Relaxed structures from a DFT study of these cases:
- a 2-atom Sn cluster on monolayer 1T-HfS2
- a single Sn adatom on monolayer 1T-HfS2
- a 3-atom Sn cluster on monolayer 1T-HfS2
- a 4-atom Sn cluster on monolayer 1T-HfS2
- a 5-atom Sn cluster on monolayer 1T-HfS2
- a 6-atom Sn cluster on monolayer 1T-HfS2

They can include metastable forms and reference structures, such as a clean host or a free molecule. Learned potentials proposed many of the starting structures, and made any amorphous part.

A slab (Hf16S32Sn3), relaxed in PBEsol:
51
Lattice="14.3895 0 0 7.1948 12.4617 0 0 0 21.1873" pbc="T T F"
S 3.597 2.084 1.918
S 7.22 2.081 1.941
S 14.364 2.08 1.941
S 5.415 5.189 1.915
S 16.169 5.189 1.912
S 7.24 8.286 1.913
S 14.342 8.29 1.905
S 17.992 8.319 1.86
S 8.983 11.419 1.942
S 12.598 11.42 1.939
S 9.002 5.178 1.976
S 12.579 5.18 1.971
S 10.793 8.296 1.966
S 10.791 1.976 2.114
S 16.304 11.521 2.07
S 19.674 11.515 2.072
Hf 16.143 9.333 3.243
Hf 17.987 6.235 3.329
Hf 5.445 9.335 3.26
Hf 3.597 0.016 3.362
Hf 5.402 3.115 3.369
Hf 9 3.115 3.425
Hf 12.582 3.117 3.424
Hf 16.181 3.115 3.366
Hf 7.185 6.215 3.404
Hf 10.791 6.226 3.431
Hf 14.395 6.215 3.394
Hf 9.001 9.348 3.408
Hf 12.583 9.35 3.408
Hf 7.2 12.456 3.386
Hf 14.384 12.453 3.381
Hf 10.797 0.018 3.801
S 1.819 1.05 4.823
S 5.376 1.047 4.822
S 3.596 4.179 4.795
S 14.422 4.169 4.848
S 5.37 7.293 4.798
S 12.608 7.274 4.848
S 16.21 7.297 4.787
S 7.17 10.358 4.825
S 10.793 10.402 4.835
S 14.424 10.355 4.819
S 7.161 4.164 4.853
S 10.792 4.17 4.893
S 8.977 7.274 4.851
S 17.992 10.144 4.866
S 8.819 1.108 4.968
S 12.757 1.113 4.962
Sn 17.883 12.12 6.874
Sn 17.763 8.975 7.274
Sn 17.602 10.94 9.29

A slab (Hf16S32Sn3), relaxed in rev-vdW-DF2:
51
Lattice="14.5171 0 0 7.2586 12.5722 0 0 0 21.3752" pbc="T T F"
S 3.625 2.097 1.942
S 5.46 5.236 1.932
S 16.314 5.232 1.931
S 7.302 8.37 1.94
S 14.486 8.377 1.933
S 18.151 8.397 1.897
S 7.274 2.101 1.957
S 14.497 2.097 1.964
S 9.084 5.223 1.991
S 12.685 5.227 1.985
S 10.885 8.373 1.993
S 9.061 11.517 1.972
S 12.708 11.524 1.965
S 10.887 1.991 2.147
S 16.45 11.614 2.114
S 19.856 11.607 2.116
Hf 5.493 9.414 3.307
Hf 16.292 9.416 3.297
Hf 3.627 0.016 3.395
Hf 5.446 3.143 3.394
Hf 9.076 3.141 3.442
Hf 12.695 3.147 3.444
Hf 16.326 3.143 3.396
Hf 3.628 6.286 3.356
Hf 7.251 6.269 3.42
Hf 14.519 6.27 3.409
Hf 9.081 9.43 3.445
Hf 12.695 9.433 3.436
Hf 7.266 12.569 3.419
Hf 14.511 12.566 3.406
Hf 10.885 6.281 3.456
Hf 10.896 0.018 3.863
S 3.629 4.215 4.832
S 5.424 7.34 4.828
S 16.343 7.34 4.817
S 1.839 1.063 4.862
S 5.422 1.059 4.854
S 7.222 4.205 4.877
S 10.885 4.203 4.916
S 14.548 4.213 4.875
S 9.055 7.332 4.884
S 12.718 7.337 4.875
S 18.158 10.242 4.924
S 7.238 10.455 4.868
S 10.893 10.492 4.872
S 14.541 10.454 4.855
S 8.896 1.124 4.99
S 12.876 1.135 4.996
Sn 18.027 12.261 6.996
Sn 17.93 9.085 7.415
Sn 17.659 11.082 9.425

A slab (Hf16S32Sn4), relaxed in r2SCAN+rVV10:
52
Lattice="14.534 0 0 7.267 12.5868 0 0 0 21.4" pbc="T T F"
S 14.507 2.09 1.948
S 3.65 2.15 1.872
S 9.042 11.501 1.92
S 12.786 11.5 1.927
S 7.313 2.093 1.957
S 10.91 2.085 2.024
S 5.446 5.318 2.009
S 9.085 5.266 2.04
S 12.735 5.266 2.032
S 16.385 5.32 2.015
S 7.235 8.391 2.039
S 10.916 8.412 2.042
S 14.58 8.395 2.038
S 16.404 11.503 2.016
S 19.947 11.495 2.017
S 18.182 8.406 2.08
Hf 10.902 12.576 3.143
Hf 5.497 3.184 3.299
Hf 16.294 3.186 3.285
Hf 9.037 9.403 3.424
Hf 12.769 9.405 3.442
Hf 14.598 12.549 3.386
Hf 21.73 12.552 3.365
Hf 9.097 3.15 3.451
Hf 12.7 3.154 3.451
Hf 7.269 6.292 3.499
Hf 10.902 6.295 3.471
Hf 14.529 6.295 3.502
Hf 18.162 6.35 3.513
Hf 16.358 9.434 3.54
Hf 19.969 9.435 3.54
Hf 18.163 12.583 3.496
S 1.863 1.037 4.725
S 5.388 1.038 4.741
S 10.891 10.608 4.831
S 9.041 1.039 4.895
S 12.748 1.035 4.892
S 3.623 4.087 4.854
S 7.215 4.149 4.879
S 14.565 4.141 4.877
S 10.892 4.184 4.912
S 9.077 7.364 4.925
S 12.701 7.352 4.928
S 7.29 10.527 4.904
S 14.494 10.521 4.913
S 5.442 7.321 4.968
S 16.335 7.32 4.973
S 18.16 10.498 4.979
Sn 1.99 0.984 7.299
Sn 5.136 0.984 7.305
Sn 10.817 11.029 7.449
Sn 3.571 3.522 7.455

A slab (Hf16S32Sn4), relaxed in r2SCAN+rVV10:
52
Lattice="14.534 0 0 7.267 12.5868 0 0 0 21.4" pbc="T T F"
S 5.471 5.255 1.915
S 3.603 2.09 1.969
S 7.329 2.082 1.95
S 10.95 2.087 2.029
S 14.503 2.08 2.025
S 9.126 5.233 1.972
S 12.722 5.228 2.038
S 16.311 5.226 1.958
S 10.911 8.4 2.027
S 14.543 8.396 2.022
S 18.189 8.436 1.974
S 7.284 8.451 1.961
S 12.727 11.54 2.023
S 9.075 11.557 2.034
S 16.383 11.55 2.025
S 19.998 11.58 2.028
Hf 5.472 3.097 3.258
Hf 7.29 6.336 3.277
Hf 18.113 6.294 3.273
Hf 9.14 3.108 3.414
Hf 16.289 3.109 3.405
Hf 19.977 9.506 3.419
Hf 12.716 3.144 3.517
Hf 10.911 6.295 3.455
Hf 14.513 6.299 3.457
Hf 12.721 9.445 3.466
Hf 16.344 9.449 3.454
Hf 9.095 9.456 3.459
Hf 10.896 12.578 3.453
Hf 14.543 12.569 3.451
Hf 18.161 12.584 3.512
Hf 21.796 12.583 3.513
S 3.669 4.191 4.812
S 7.233 4.22 4.822
S 5.431 7.295 4.819
S 1.819 1.067 4.915
S 5.45 1.116 4.857
S 9.05 1.068 4.919
S 10.861 4.192 4.915
S 14.561 4.192 4.92
S 9.016 7.31 4.864
S 12.706 7.332 4.914
S 16.39 7.296 4.868
S 7.245 10.454 4.921
S 10.884 10.494 4.915
S 14.533 10.486 4.913
S 18.165 10.46 4.918
S 12.708 1.042 4.956
Sn 6.371 3.263 7.155
Sn 3.222 5.255 7.194
Sn 6.529 7.042 7.224
Sn 5.394 5.178 9.019

A slab (Hf16S32Sn4, net moment 0.3 μB), relaxed in r2SCAN+rVV10:
52
Lattice="14.534 0 0 7.267 12.5868 0 0 0 21.4" pbc="T T F"
S 3.701 2.076 1.922
S 14.496 2.077 1.865
S 16.365 5.317 1.931
S 9.115 11.508 1.943
S 10.846 2.049 2.003
S 7.289 2.068 2.043
S 5.436 5.239 2.046
S 9.069 5.234 2.036
S 12.711 5.288 1.95
S 7.248 8.386 2.038
S 10.917 8.4 2.024
S 14.554 8.456 2.025
S 12.784 11.517 2.015
S 19.912 11.513 2.004
S 18.152 8.426 2.053
S 16.338 11.527 2.077
Hf 1.823 3.151 3.149
Hf 12.658 3.173 3.282
Hf 7.261 12.523 3.275
Hf 5.502 3.119 3.436
Hf 10.891 6.304 3.449
Hf 14.532 6.371 3.385
Hf 18.17 6.352 3.445
Hf 9.088 9.426 3.448
Hf 10.967 12.546 3.37
Hf 9.082 3.149 3.496
Hf 7.264 6.292 3.477
Hf 5.452 9.437 3.503
Hf 12.72 9.441 3.501
Hf 14.544 12.579 3.542
Hf 18.114 12.557 3.501
Hf 16.351 9.453 3.554
S 1.794 1.093 4.724
S 14.562 4.148 4.734
S 12.806 1.098 4.836
S 3.53 4.133 4.839
S 5.397 1.054 4.91
S 7.248 4.185 4.927
S 10.962 4.179 4.871
S 5.435 7.33 4.933
S 9.091 7.347 4.909
S 12.736 7.313 4.899
S 16.331 7.294 4.922
S 10.884 10.524 4.893
S 7.287 10.553 4.87
S 9.099 1.061 4.968
S 14.518 10.484 4.98
S 18.189 10.504 4.977
Sn 1.725 1.246 7.298
Sn 14.671 3.959 7.307
Sn 13.272 1.319 7.446
Sn 3.121 3.886 7.456

A slab (Hf16S32Sn4, net moment 0.8 μB), relaxed in r2SCAN+rVV10:
52
Lattice="14.534 0 0 7.267 12.5868 0 0 0 21.4" pbc="T T F"
S 7.316 8.378 1.917
S 18.137 8.359 1.915
S 19.973 11.589 1.92
S 3.623 2.103 2.031
S 7.276 2.106 2.031
S 10.908 2.142 2.018
S 14.521 2.147 2.008
S 5.443 5.236 1.992
S 9.134 5.231 2.009
S 16.307 5.228 2.018
S 10.936 8.362 2.016
S 14.497 8.355 2.006
S 9.098 11.536 1.991
S 12.72 11.527 2.03
S 16.349 11.553 1.991
S 12.716 5.245 2.066
Hf 5.452 9.441 3.196
Hf 16.313 9.423 3.345
Hf 14.537 0.038 3.355
Hf 10.891 0.058 3.396
Hf 7.301 6.269 3.356
Hf 18.121 6.254 3.386
Hf 9.137 9.419 3.388
Hf 3.635 0.001 3.455
Hf 7.265 0.003 3.457
Hf 1.814 3.138 3.49
Hf 5.451 3.143 3.459
Hf 9.08 3.151 3.493
Hf 12.716 3.16 3.511
Hf 10.911 6.284 3.512
Hf 14.518 6.285 3.512
Hf 12.72 9.443 3.487
S 5.442 7.411 4.815
S 7.213 10.449 4.817
S 18.229 10.456 4.816
S 1.785 1.016 4.892
S 5.45 1.049 4.904
S 9.1 1.031 4.903
S 12.724 0.995 4.884
S 3.638 4.222 4.898
S 7.253 4.24 4.894
S 9.033 7.365 4.881
S 16.395 7.377 4.876
S 10.878 10.481 4.899
S 14.581 10.476 4.887
S 10.891 4.191 4.954
S 14.542 4.19 4.952
S 12.718 7.354 4.951
Sn 17.81 9.45 7.242
Sn 6.493 7.584 7.253
Sn 6.513 11.269 7.254
Sn 19.942 9.434 9.097

A slab (Hf16S32Sn4), relaxed in r2SCAN+rVV10:
52
Lattice="14.534 0 0 7.267 12.5868 0 0 0 21.4" pbc="T T F"
S 3.633 2.145 1.872
S 14.494 2.089 1.949
S 9.032 11.49 1.919
S 12.773 11.487 1.927
S 7.306 2.086 1.953
S 10.898 2.08 2.025
S 5.434 5.315 2.01
S 9.074 5.258 2.036
S 12.724 5.261 2.039
S 16.368 5.316 2.01
S 7.229 8.385 2.041
S 10.904 8.405 2.042
S 14.571 8.386 2.046
S 16.394 11.495 2.016
S 19.937 11.492 2.012
S 18.17 8.4 2.076
Hf 10.901 12.578 3.145
Hf 5.499 3.184 3.291
Hf 16.297 3.186 3.289
Hf 9.034 9.404 3.43
Hf 12.769 9.407 3.442
Hf 14.598 12.551 3.381
Hf 21.732 12.552 3.37
Hf 9.096 3.149 3.451
Hf 12.7 3.152 3.453
Hf 7.268 6.293 3.499
Hf 10.9 6.295 3.472
Hf 14.531 6.296 3.504
Hf 18.165 6.351 3.511
Hf 16.362 9.436 3.54
Hf 19.971 9.436 3.541
Hf 18.164 12.583 3.496
S 1.871 1.042 4.728
S 5.396 1.044 4.735
S 10.899 10.608 4.831
S 9.052 1.044 4.897
S 12.755 1.044 4.891
S 3.634 4.092 4.852
S 7.226 4.154 4.875
S 10.902 4.191 4.912
S 14.576 4.151 4.875
S 9.09 7.365 4.925
S 12.711 7.36 4.93
S 7.301 10.532 4.906
S 14.507 10.529 4.914
S 5.453 7.328 4.972
S 16.348 7.328 4.974
S 18.17 10.505 4.976
Sn 2.041 1.004 7.3
Sn 5.187 1.011 7.309
Sn 10.889 11.057 7.448
Sn 3.614 3.545 7.466

A slab (Hf16S32Sn4), relaxed in PBEsol:
52
Lattice="14.3895 0 0 7.1948 12.4617 0 0 0 21.1873" pbc="T T F"
S 14.35 2.055 1.827
S 3.668 2.054 1.882
S 12.587 5.234 1.906
S 16.203 5.267 1.886
S 9.027 11.398 1.902
S 7.219 2.041 2.002
S 10.737 2.021 1.965
S 5.381 5.185 1.997
S 8.982 5.177 1.985
S 7.174 8.305 1.986
S 10.812 8.318 1.976
S 17.968 8.347 2.006
S 14.41 8.377 1.982
S 12.661 11.403 1.978
S 16.172 11.413 2.039
S 19.709 11.402 1.966
Hf 1.807 3.121 3.118
Hf 7.188 12.398 3.248
Hf 12.532 3.141 3.252
Hf 14.387 6.307 3.348
Hf 10.856 12.422 3.34
Hf 5.449 3.09 3.404
Hf 7.193 6.23 3.431
Hf 10.781 6.24 3.408
Hf 17.991 6.289 3.407
Hf 8.997 9.331 3.407
Hf 8.991 3.119 3.462
Hf 5.398 9.343 3.465
Hf 12.592 9.347 3.469
Hf 16.187 9.358 3.523
Hf 17.933 12.431 3.476
Hf 14.398 12.455 3.517
S 1.775 1.088 4.704
S 14.42 4.106 4.709
S 12.681 1.09 4.817
S 3.494 4.093 4.812
S 10.854 4.141 4.844
S 7.217 10.446 4.844
S 5.339 1.046 4.889
S 9.008 1.054 4.948
S 7.178 4.149 4.897
S 12.608 7.237 4.87
S 16.168 7.217 4.894
S 5.385 7.257 4.899
S 9 7.274 4.875
S 10.773 10.418 4.867
S 14.372 10.376 4.959
S 18.009 10.393 4.953
Sn 1.721 1.244 7.266
Sn 14.529 3.947 7.271
Sn 13.134 1.316 7.409
Sn 3.116 3.875 7.414

A slab (Hf16S32Sn4), relaxed in rev-vdW-DF2:
52
Lattice="14.5171 0 0 7.2586 12.5722 0 0 0 21.3752" pbc="T T F"
S 14.479 2.073 1.847
S 3.698 2.07 1.906
S 12.694 5.283 1.933
S 16.344 5.311 1.908
S 9.107 11.495 1.933
S 10.832 2.044 1.985
S 7.284 2.06 2.027
S 5.435 5.234 2.02
S 9.064 5.227 2.018
S 7.243 8.379 2.019
S 10.906 8.392 2.015
S 14.53 8.45 2.009
S 18.129 8.421 2.028
S 12.768 11.502 2.009
S 19.889 11.501 1.986
S 16.313 11.514 2.06
Hf 1.822 3.148 3.143
Hf 12.643 3.169 3.275
Hf 7.251 12.508 3.275
Hf 5.499 3.118 3.428
Hf 10.877 6.296 3.45
Hf 18.152 6.346 3.429
Hf 14.515 6.363 3.377
Hf 9.076 9.415 3.45
Hf 10.952 12.533 3.376
Hf 9.072 3.146 3.492
Hf 7.257 6.285 3.467
Hf 5.446 9.425 3.495
Hf 12.703 9.429 3.509
Hf 16.33 9.44 3.548
Hf 18.091 12.54 3.495
Hf 14.526 12.565 3.547
S 1.788 1.099 4.739
S 14.547 4.143 4.738
S 12.786 1.097 4.838
S 3.53 4.134 4.834
S 5.391 1.059 4.923
S 7.242 4.183 4.933
S 10.951 4.172 4.881
S 5.428 7.322 4.935
S 9.079 7.337 4.921
S 12.725 7.299 4.913
S 16.315 7.283 4.925
S 7.275 10.541 4.882
S 10.869 10.513 4.912
S 9.091 1.06 4.98
S 14.505 10.47 4.996
S 18.166 10.487 4.981
Sn 1.733 1.248 7.351
Sn 14.638 4.009 7.351
Sn 13.221 1.33 7.48
Sn 3.149 3.927 7.483

A slab (Hf16S32Sn4), relaxed in PBEsol:
52
Lattice="14.3895 0 0 7.1948 12.4617 0 0 0 21.1873" pbc="T T F"
S 5.388 5.189 1.946
S 7.222 8.305 1.895
S 17.969 8.286 1.896
S 8.999 11.417 1.948
S 16.19 11.431 1.948
S 19.775 11.449 1.896
S 3.59 2.078 1.982
S 7.199 2.083 1.982
S 10.796 2.124 1.965
S 14.378 2.122 1.959
S 9.038 5.179 1.959
S 12.59 5.192 1.994
S 16.145 5.172 1.964
S 10.83 8.281 1.966
S 14.357 8.277 1.96
S 12.594 11.416 1.983
Hf 5.396 9.347 3.22
Hf 14.395 0.046 3.318
Hf 10.781 0.064 3.344
Hf 7.231 6.205 3.316
Hf 17.938 6.189 3.344
Hf 9.054 9.324 3.346
Hf 16.148 9.328 3.319
Hf 3.602 0.002 3.424
Hf 7.192 0.003 3.425
Hf 1.802 3.108 3.447
Hf 5.395 3.111 3.424
Hf 8.984 3.118 3.448
Hf 12.597 9.353 3.448
Hf 12.591 3.138 3.464
Hf 10.811 6.22 3.464
Hf 14.371 6.22 3.463
S 12.595 0.99 4.839
S 5.381 7.327 4.846
S 8.948 7.289 4.839
S 16.228 7.296 4.838
S 7.15 10.342 4.847
S 18.046 10.369 4.849
S 1.765 1.007 4.864
S 5.396 1.038 4.881
S 9.015 1.025 4.87
S 14.396 4.149 4.913
S 3.599 4.179 4.869
S 7.184 4.2 4.864
S 10.784 4.151 4.914
S 12.592 7.277 4.913
S 10.77 10.374 4.87
S 14.434 10.371 4.865
Sn 6.785 7.893 7.074
Sn 17.828 8.867 7.078
Sn 20.333 11.271 7.072
Sn 5.394 9.341 9.074

A slab (Hf16S32Sn4), relaxed in rev-vdW-DF2:
52
Lattice="14.5171 0 0 7.2586 12.5722 0 0 0 21.3752" pbc="T T F"
S 18.112 8.346 1.891
S 7.31 8.367 1.891
S 19.947 11.577 1.893
S 3.617 2.1 2.018
S 7.269 2.104 2.018
S 10.896 2.145 2.005
S 14.503 2.15 1.994
S 5.436 5.225 1.969
S 9.128 5.224 1.995
S 16.282 5.219 2.005
S 10.929 8.348 2.004
S 14.476 8.341 1.993
S 9.091 11.525 1.969
S 12.704 11.512 2.018
S 16.326 11.542 1.969
S 12.702 5.239 2.057
Hf 5.445 9.429 3.175
Hf 14.521 0.04 3.341
Hf 7.293 6.262 3.342
Hf 16.293 9.412 3.335
Hf 10.876 0.06 3.385
Hf 18.1 6.244 3.376
Hf 9.13 9.409 3.378
Hf 3.632 0.002 3.457
Hf 7.256 0.003 3.457
Hf 1.812 3.134 3.492
Hf 5.445 3.139 3.457
Hf 9.069 3.148 3.493
Hf 12.702 3.158 3.515
Hf 10.9 6.277 3.518
Hf 14.501 6.278 3.518
Hf 12.707 9.432 3.492
S 5.434 7.405 4.812
S 7.203 10.434 4.814
S 18.212 10.446 4.812
S 1.778 1.012 4.903
S 5.445 1.049 4.918
S 9.093 1.03 4.913
S 12.71 0.987 4.89
S 3.634 4.219 4.909
S 7.245 4.24 4.902
S 9.017 7.361 4.889
S 16.383 7.371 4.886
S 10.861 10.467 4.911
S 14.568 10.462 4.899
S 10.878 4.185 4.971
S 14.525 4.184 4.97
S 12.704 7.345 4.97
Sn 17.778 9.375 7.248
Sn 6.563 7.582 7.253
Sn 20.988 11.323 7.257
Sn 19.94 9.422 9.134

A slab (Hf16S32Sn5, net moment 1.9 μB), relaxed in r2SCAN+rVV10:
53
Lattice="14.534 0 0 7.267 12.5868 0 0 0 21.4" pbc="T T F"
S 7.27 8.329 1.916
S 9.145 11.572 1.85
S 19.931 11.572 1.914
S 3.663 2.142 1.994
S 14.524 2.161 1.967
S 5.432 5.237 2.03
S 12.733 5.255 2.049
S 16.343 5.263 2.036
S 10.951 8.351 1.969
S 14.545 8.376 2.037
S 18.118 8.363 1.983
S 12.772 11.54 1.994
S 16.334 11.526 2.03
S 7.287 2.109 2.076
S 10.905 2.122 2.075
S 9.107 5.236 2.076
Hf 9.077 9.458 3.245
Hf 7.28 12.57 3.241
Hf 19.964 9.428 3.307
Hf 3.656 0.011 3.356
Hf 16.348 3.16 3.435
Hf 7.231 6.278 3.43
Hf 12.727 9.432 3.439
Hf 18.135 12.562 3.428
Hf 7.263 0 3.493
Hf 5.448 3.143 3.491
Hf 9.088 3.15 3.53
Hf 12.73 3.171 3.483
Hf 10.926 6.294 3.485
Hf 14.534 6.294 3.518
Hf 18.154 6.29 3.485
Hf 16.341 9.429 3.485
S 7.268 10.491 4.672
S 1.787 0.998 4.811
S 10.842 10.49 4.813
S 5.405 1.023 4.906
S 9.1 1.018 4.934
S 12.79 0.975 4.871
S 3.615 4.183 4.913
S 7.249 4.225 4.934
S 10.914 4.202 4.949
S 14.542 4.17 4.936
S 16.356 7.345 4.944
S 5.45 7.388 4.864
S 9.056 7.441 4.873
S 12.7 7.361 4.938
S 14.514 10.48 4.915
S 18.207 10.467 4.864
Sn 7.278 10.51 7.53
Sn 13.094 0.426 7.601
Sn 1.572 0.507 7.587
Sn 8.713 8.003 7.616
Sn 10.291 10.562 7.598

A slab (Hf16S32Sn5), relaxed in r2SCAN+rVV10:
53
Lattice="14.534 0 0 7.267 12.5868 0 0 0 21.4" pbc="T T F"
S 7.292 8.325 1.899
S 9.156 11.555 1.89
S 19.947 11.583 1.866
S 3.674 2.13 2.005
S 10.904 2.144 2.047
S 14.532 2.168 1.964
S 9.122 5.231 2.049
S 5.455 5.267 2.049
S 12.73 5.262 2.05
S 16.32 5.263 2.011
S 10.964 8.365 2.009
S 14.507 8.371 2.04
S 18.116 8.372 1.961
S 12.764 11.533 2.022
S 16.354 11.527 2.029
S 7.29 2.104 2.07
Hf 5.467 9.448 3.206
Hf 7.281 12.573 3.243
Hf 9.081 9.433 3.306
Hf 3.647 0.004 3.396
Hf 10.886 0.047 3.383
Hf 16.346 3.146 3.431
Hf 7.328 6.262 3.433
Hf 18.11 6.261 3.418
Hf 16.287 9.404 3.416
Hf 7.255 0.001 3.495
Hf 5.447 3.145 3.484
Hf 9.084 3.143 3.533
Hf 12.733 3.18 3.481
Hf 10.914 6.3 3.521
Hf 14.507 6.28 3.531
Hf 12.704 9.439 3.498
S 7.224 10.483 4.665
S 1.773 1.008 4.835
S 5.413 1.031 4.922
S 9.12 1.008 4.928
S 12.772 0.98 4.85
S 3.607 4.2 4.901
S 7.253 4.221 4.932
S 14.545 4.161 4.937
S 5.441 7.413 4.872
S 9.052 7.396 4.886
S 16.37 7.356 4.928
S 10.82 10.494 4.885
S 14.538 10.472 4.925
S 18.21 10.467 4.859
S 10.911 4.186 4.952
S 12.701 7.349 4.972
Sn 19.075 8.956 6.854
Sn 1.268 0.345 7.526
Sn 12.937 0.565 7.611
Sn 9.851 10.38 7.633
Sn 6.941 10.491 7.659

A slab (Hf16S32Sn5, net moment 1 μB), relaxed in r2SCAN+rVV10:
53
Lattice="14.534 0 0 7.267 12.5868 0 0 0 21.4" pbc="T T F"
S 12.72 11.493 1.814
S 3.604 2.157 1.907
S 7.298 2.156 1.907
S 5.45 5.339 1.999
S 9.073 5.278 2.039
S 16.361 5.278 2.037
S 10.844 8.358 1.979
S 14.591 8.357 1.977
S 8.997 11.497 1.959
S 16.44 11.498 1.954
S 10.907 2.08 2.074
S 14.528 2.08 2.076
S 12.717 5.231 2.062
S 7.218 8.388 2.061
S 18.217 8.387 2.059
S 19.985 11.506 2.066
Hf 10.873 12.584 3.146
Hf 14.564 12.582 3.147
Hf 5.449 3.242 3.315
Hf 12.717 9.36 3.271
Hf 9.09 3.205 3.432
Hf 16.343 3.208 3.434
Hf 9.022 9.405 3.444
Hf 16.411 9.405 3.442
Hf 12.716 3.142 3.514
Hf 7.264 6.312 3.531
Hf 10.902 6.287 3.495
Hf 14.533 6.288 3.496
Hf 18.168 6.312 3.53
Hf 18.208 12.562 3.497
Hf 21.758 12.561 3.498
Hf 5.447 9.437 3.576
S 5.451 1.003 4.646
S 10.965 10.55 4.765
S 14.473 10.55 4.764
S 1.947 1.003 4.861
S 8.956 1.002 4.86
S 3.672 4.146 4.886
S 7.228 4.146 4.886
S 10.872 4.19 4.941
S 14.562 4.19 4.942
S 9.095 7.366 4.947
S 12.717 7.414 4.888
S 16.338 7.368 4.947
S 12.717 1.034 4.971
S 5.449 7.328 4.995
S 7.312 10.495 4.973
S 18.12 10.497 4.973
Sn 5.446 1.02 7.176
Sn 11.168 10.754 7.344
Sn 14.248 10.751 7.344
Sn 2.478 0.857 7.458
Sn 8.411 0.856 7.455

A slab (Hf16S32Sn5, net moment 0.1 μB), relaxed in r2SCAN+rVV10:
53
Lattice="14.534 0 0 7.267 12.5868 0 0 0 21.4" pbc="T T F"
S 12.672 11.563 1.82
S 14.563 8.338 1.905
S 16.411 11.539 1.904
S 3.633 2.161 1.985
S 7.274 2.195 1.959
S 16.385 5.234 2.033
S 10.82 8.337 1.959
S 18.249 8.345 1.987
S 9.028 11.507 1.987
S 20.012 11.513 2.033
S 10.887 2.117 2.073
S 14.523 2.103 2.065
S 12.695 5.246 2.074
S 5.474 5.284 2.06
S 9.056 5.26 2.065
S 7.245 8.35 2.061
Hf 7.273 0.024 3.154
Hf 12.699 9.422 3.156
Hf 3.568 0.037 3.284
Hf 16.431 9.393 3.304
Hf 5.452 3.212 3.449
Hf 14.582 6.258 3.423
Hf 9.029 9.405 3.449
Hf 18.222 12.563 3.421
Hf 14.531 0.003 3.499
Hf 12.713 3.149 3.517
Hf 16.347 3.147 3.497
Hf 9.082 3.195 3.498
Hf 3.652 6.286 3.519
Hf 10.859 6.271 3.498
Hf 5.466 9.428 3.522
Hf 7.267 6.293 3.575
S 14.5 10.509 4.644
S 5.471 0.964 4.779
S 10.985 10.513 4.779
S 1.874 1.017 4.894
S 8.985 0.959 4.859
S 12.692 1.024 4.94
S 3.645 4.181 4.943
S 14.543 4.227 4.939
S 16.329 7.399 4.876
S 12.745 7.473 4.861
S 7.287 10.486 4.945
S 18.106 10.48 4.876
S 7.252 4.152 4.975
S 10.891 4.201 4.97
S 5.435 7.35 4.989
S 9.114 7.376 4.975
Sn 14.556 10.478 7.168
Sn 5.588 0.652 7.353
Sn 11.311 10.574 7.355
Sn 8.634 0.54 7.456
Sn 12.932 7.991 7.459

A slab (Hf16S32Sn5), relaxed in r2SCAN+rVV10:
53
Lattice="14.534 0 0 7.267 12.5868 0 0 0 21.4" pbc="T T F"
S 19.982 11.563 1.939
S 3.636 2.105 2.022
S 7.264 2.105 2.024
S 10.893 2.124 1.99
S 14.539 2.126 1.986
S 5.451 5.239 2.023
S 9.088 5.245 2.027
S 16.347 5.245 2.026
S 12.717 5.252 2.026
S 7.285 8.367 1.97
S 10.919 8.38 2.006
S 14.517 8.382 2.007
S 18.145 8.369 1.971
S 9.104 11.542 1.98
S 12.718 11.532 2.021
S 16.33 11.543 1.984
Hf 5.447 9.422 3.335
Hf 3.632 0.002 3.446
Hf 7.269 0.003 3.449
Hf 10.907 0 3.384
Hf 14.527 0.002 3.378
Hf 12.717 3.136 3.448
Hf 9.095 9.438 3.398
Hf 16.338 9.439 3.406
Hf 5.449 3.148 3.466
Hf 9.088 3.14 3.462
Hf 16.345 3.14 3.461
Hf 3.634 6.291 3.458
Hf 7.267 6.291 3.458
Hf 10.9 6.289 3.467
Hf 14.535 6.288 3.466
Hf 12.717 9.44 3.467
S 12.72 1.024 4.848
S 7.242 10.493 4.819
S 18.195 10.49 4.824
S 1.796 1.03 4.872
S 5.451 1.042 4.894
S 9.106 1.032 4.875
S 3.631 4.202 4.9
S 7.269 4.201 4.9
S 10.906 4.188 4.898
S 14.53 4.189 4.899
S 12.719 7.345 4.904
S 5.452 7.383 4.863
S 9.079 7.367 4.883
S 16.358 7.365 4.884
S 10.881 10.484 4.882
S 14.554 10.486 4.885
Sn 18.168 10.51 7.744
Sn 7.468 10.575 7.706
Sn 20.06 12.414 8.63
Sn 5.591 8.911 9.012
Sn 20.104 10.896 11.034

A slab (Hf16S32Sn5), relaxed in r2SCAN+rVV10:
53
Lattice="14.534 0 0 7.267 12.5868 0 0 0 21.4" pbc="T T F"
S 3.635 2.093 2.019
S 7.273 2.096 2.021
S 10.9 2.099 2.03
S 14.532 2.095 2.024
S 5.474 5.225 1.965
S 9.094 5.238 2.014
S 12.692 5.228 1.99
S 16.339 5.212 1.964
S 7.277 8.398 2.001
S 10.896 8.387 2.012
S 14.515 8.399 1.962
S 18.187 8.415 1.955
S 9.082 11.543 2.023
S 12.716 11.548 2.015
S 19.988 11.549 2.014
S 16.352 11.571 1.988
Hf 3.644 6.284 3.342
Hf 5.451 3.147 3.446
Hf 7.266 6.294 3.427
Hf 14.525 6.288 3.372
Hf 9.082 9.438 3.449
Hf 12.718 9.441 3.435
Hf 16.353 9.447 3.361
Hf 19.981 9.438 3.437
Hf 3.633 0.001 3.46
Hf 14.532 -0.001 3.461
Hf 1.818 3.149 3.456
Hf 9.079 3.148 3.464
Hf 12.718 3.145 3.463
Hf 10.902 6.294 3.459
Hf 14.534 12.583 3.462
Hf 18.169 12.582 3.462
S 5.419 7.32 4.843
S 16.354 7.345 4.806
S 9.081 1.044 4.899
S 12.716 1.048 4.903
S 1.818 1.056 4.897
S 5.451 1.055 4.895
S 3.638 4.238 4.862
S 7.257 4.21 4.891
S 10.902 4.2 4.899
S 14.54 4.226 4.875
S 9.074 7.339 4.886
S 12.746 7.338 4.867
S 7.258 10.478 4.889
S 10.907 10.482 4.888
S 14.556 10.465 4.865
S 18.148 10.464 4.866
Sn 15.698 7.803 7.589
Sn 4.523 6.118 7.776
Sn 18.183 8.651 8.647
Sn 16.585 5.499 8.977
Sn 17.434 7.284 11.008
